Q: What does PET-OMat-S (machine-learned potential) give for Zn6Au2Ca3Sr [Pm] (remark: doubtful: the cells may differ in a second way, such as a distortion that only some of them made, so their differences needn't come from the stated change)?
A: The energy of mixing ΔE_mix (reference states: Ca2AuZn3 and Sr2AuZn3, both in space group Cm) is 6.252 meV/atom.